{"compound": "BaNi2Ge2", "space_group": "I4/mmm", "system": "(001) surface, no spin", "method": "r²SCAN+rVV10", "surface energy γ [J m-2]": 0.99}
{"compound": "RhPd3ZnIn3", "space_group": "P4/nmm", "system": "(100) surface", "method": "r2SCAN", "surface energy γ [J m-2]": 1.02}
{"compound": "Mo3Sc (100) surface", "space_group": "Fm-3m", "method": "r2SCAN", "surface energy γ [J m-2]": 2.30}
{"compound": "Ba4As2Te (101) surface", "space_group": "Pnma", "method": "r²SCAN+rVV10", "remark": "may be polar", "surface energy γ [J m-2]": 0.64}
{"compound": "PdCaGe3 (211) surface", "space_group": "Pm-3n", "method": "PBEsol", "surface energy γ [J m-2]": 0.79}
{"compound": "HgAuMn (001) surface", "space_group": "P4mm", "method": "r2SCAN", "surface energy γ [J m-2]": 0.48}
{"compound": "Ti16CuBiPb6O40 (210) surface", "space_group": "P1", "method": "r2SCAN", "surface energy γ [J m-2]": 0.48}
{"compound": "Rh2Os3Ni3Ta4 (211) surface", "space_group": "Pm", "system": "nonmagnetic calculation", "method": "r2SCAN", "surface energy γ [J m-2]": 2.97}
{"compound": "gallia (Ga2O3)", "space_group": "P6_3/mmc", "system": "(0001) facet", "method": "r2SCAN", "surface energy γ [J m-2]": 1.36}
{"compound": "Heusler Pd2MgSb (331) surface", "method": "r2SCAN", "remark": "perhaps lowered by a distortion", "surface energy γ [J m-2]": 0.87}
{"compound": "CdPbBr4 (100) surface", "space_group": "P2_12_12_1", "method": "r²SCAN+rVV10", "surface energy γ [J m-2]": 0.21}
{"compound": "Pb8Li6NaCl24 (11-1) surface", "space_group": "P-1", "method": "r2SCAN", "remark": "perhaps lowered by a distortion", "surface energy γ [J m-2]": 0.20}
{"compound": "vaterite lutetium orthoborate (31-1) surface", "space_group": "C2/c", "method": "r2SCAN", "surface energy γ [J m-2]": 0.98}
{"compound": "Cd30SnSe22S10", "space_group": "Cm", "system": "(111) surface", "method": "r²SCAN+rVV10", "remark": "may be polar", "surface energy γ [J m-2]": 0.51}
{"compound": "CdPmF5 (-211) surface", "space_group": "P-1", "method": "r²SCAN+rVV10", "surface energy γ [J m-2]": 0.82}
{"compound": "NdKTe2 (10-17) surface", "space_group": "R-3m", "method": "r2SCAN", "surface energy γ [J m-2]": 0.35}